DFT results

At the HSE06 level, Hf on La's site next to Zr on La's site in hexagonal La2O3 in P-3m1 (charge +1, spin 1/2, about Cs symmetry, nucleus: La with 7 O at 2.38 to 2.89 Å, 3.49 Å from the atom with the most spin, mean of 2 alike) (remark: this charge is never the stable one) shows a N↑ − N↓ in the atom's Voronoi cell of 0.099 electrons, a PAW-sphere s spin population of the atom of 0.001 electrons, a local p-channel spin population (PAW-sphere projection) of 0.004 electrons, a Nd↑ − Nd↓ in the atom's PAW sphere of 0.039 electrons and a f component of the site's PAW-sphere spin magnetisation of 0.010 electrons.
According to HSE06, a Hf_Ga center in gallium monophosphide (charge -1, spin 1, about C3v symmetry, nucleus: P with 3 Ga at 2.34 Å and 1 Hf at 2.49 Å, 2.49 Å from the atom with the most spin) has a N↑ − N↓ in the atom's Voronoi cell of 0.059 electrons, a PAW-sphere s spin population of the atom of -0.004 electrons, a local p-channel spin population (PAW-sphere projection) of -0.020 electrons and a Nd↑ − Nd↓ in the atom's PAW sphere of 0.016 electrons.
At the r2SCAN on HSE06 geometries level, the Mg_Si–Mg_Si pair in 4H-carborundum in P63mc, No. 186 (4H polytype, charge +1, spin 5/2, on the hexagonal site of Si and the quasi-cubic site of Si, about Cs symmetry, nucleus: C with 3 Si at 1.86 Å and 1 Mg at 2.13 Å, 3.48 Å from the atom with the most spin, mean of 2 alike) shows a N↑ − N↓ in the atom's Voronoi cell of 0.464 electrons.
According to r2SCAN on HSE06 geometries, a Mn_Ti center in anatase titanium(IV) oxide (charge +1, spin 2, about Cs symmetry, nucleus: Mn with 6 O at 1.84 to 1.94 Å, part of the defect and with the most spin) (remark: a lower, rearranged state exists; a state with opposed spins is lower; the ground state is unsure) has a N↑ − N↓ in the atom's Voronoi cell of 2.715 electrons.
According to r2SCAN on HSE06 geometries, the Vac_O–Sr_Hf pair in ferroelectric orthorhombic hafnium(IV) oxide (charge +1, spin 1/2, on the O site with 3 Hf at a mean 2.10 Å, about C1 symmetry, nucleus: O with 3 Hf at 2.12 to 2.16 Å and 1 Sr at 2.72 Å, 2.66 Å from the atom with the most spin) (remark: this charge is never the stable one; the electron may be partly the host's own) has a N↑ − N↓ in the atom's Voronoi cell of 0.026 electrons.
According to r2SCAN on HSE06 geometries, Si on B's site next to a vacancy of N in BN in F-43m (charge 0, spin 1, about C3v symmetry, nucleus: N with 4 B at 1.56 to 1.58 Å, 3.39 Å from the atom with the most spin, mean of 3 alike) has a N↑ − N↓ in the atom's Voronoi cell of 0.001 electrons.
According to PBEsol on HSE06 geometries, the H_i–Zr_Al pair in aluminium nitride (charge -1, spin 1/2, about Cs symmetry, nucleus: Al with 4 N at 1.83 to 1.91 Å, 5.31 Å from the atom with the most spin) has a N↑ − N↓ in the atom's Voronoi cell of 0.007 electrons.
At the DD-PBE0 on HSE06 geometries level, the Si_As–Si_As pair in gallium monoarsenide (charge -1, spin 1/2, about C2v symmetry, nucleus: Ga with 1 Si at 2.38 Å and 3 As at 2.46 to 2.48 Å, 2.38 Å from the atom with the most spin, mean of 4 alike) (remark: probably depends on the cell's size) shows a N↑ − N↓ in the atom's Voronoi cell of 0.001 electrons.
At the r2SCAN on HSE06 geometries level, Cl on O's site next to a vacancy of O in monoclinic ZrO2 in P21/c (charge +2, spin 1/2, on the O site with 3 Zr at a mean 2.09 Å and the O site with 3 Zr at a mean 2.09 Å, about C1 symmetry, nucleus: Zr with 6 O at 2.03 to 2.28 Å, 3.48 Å from the atom with the most spin) shows a N↑ − N↓ in the atom's Voronoi cell of 0.227 electrons.
According to HSE06, a Ca_i center in elemental silicon (charge 0, spin 1, about C3v symmetry, nucleus: Si with 4 Si at 2.34 to 2.49 Å and 1 Ca at 2.82 Å, 2.82 Å from the atom with the most spin, mean of 3 alike) (remark: probably depends on the cell's size) has a N↑ − N↓ in the atom's Voronoi cell of 0.051 electrons, a local p-channel spin population (PAW-sphere projection) of 0.007 electrons and a Nd↑ − Nd↓ in the atom's PAW sphere of 0.003 electrons.
According to PBEsol on HSE06 geometries, a S_O center in cassiterite (tin(IV) oxide) (charge +1, spin 1/2, about C2v symmetry, nucleus: Sn with 6 O at 2.06 to 2.10 Å, 3.75 Å from the atom with the most spin, mean of 2 alike) (remark: this charge is never the stable one) has a N↑ − N↓ in the atom's Voronoi cell of -0.001 electrons.
According to r2SCAN on HSE06 geometries, N on O's site next to Y on Zr's site in HfZrO4 in Pc (polar orthorhombic phase, Hf and Zr in alternate (001) planes, charge +1, spin 1/2, on the O site with 2 Hf and 1 Zr at a mean 2.11 Å, about C1 symmetry, nucleus: Hf with 6 O at 2.01 to 2.20 Å and 1 N at 2.16 Å, 2.16 Å from the atom with the most spin) has a N↑ − N↓ in the atom's Voronoi cell of -0.012 electrons.
At the HSE06 level, S on Ge's site next to a vacancy of Ge in diamond-cubic Ge in Fd-3m (at the measured lattice, charge -1, spin 1/2, about Cs symmetry, nucleus: Ge with 3 Ge at 2.48 to 2.53 Å, with the most spin, mean of 2 alike) (remark: probably depends on the cell's size; sensitive to the k-mesh) shows a N↑ − N↓ in the atom's Voronoi cell of 0.170 electrons, a PAW-sphere s spin population of the atom of 0.050 electrons and a local p-channel spin population (PAW-sphere projection) of 0.062 electrons.
At the PBEsol on HSE06 geometries level, a Mn_Hf center in hafnium(IV) silicate in I41/amd, No. 141 (charge +2, spin 5/2, about Cs symmetry, nucleus: Hf with 8 O at 2.07 to 2.34 Å, 3.37 Å from the atom with the most spin) shows a N↑ − N↓ in the atom's Voronoi cell of 0.002 electrons.
According to DD-PBE0 on HSE06 geometries, the Ti_Mg–Sc_Mg pair in magnesium monoxide (charge 0, spin 3/2, about C2v symmetry, nucleus: Ti with 6 O at 2.17 to 2.23 Å, part of the defect and with the most spin) has a N↑ − N↓ in the atom's Voronoi cell of 1.976 electrons.
According to HSE06, an As_Ge center in rutile germanium(IV) oxide in P42/mnm, No. 136 (charge 0, spin 1/2, about D2h symmetry, nucleus: As with 6 O at 1.93 to 1.96 Å, part of the defect and with the most spin) (remark: this charge is never the stable one) has a N↑ − N↓ in the atom's Voronoi cell of 0.285 electrons, a PAW-sphere s spin population of the atom of 0.323 electrons, a local p-channel spin population (PAW-sphere projection) of -0.010 electrons and a Nd↑ − Nd↓ in the atom's PAW sphere of -0.003 electrons.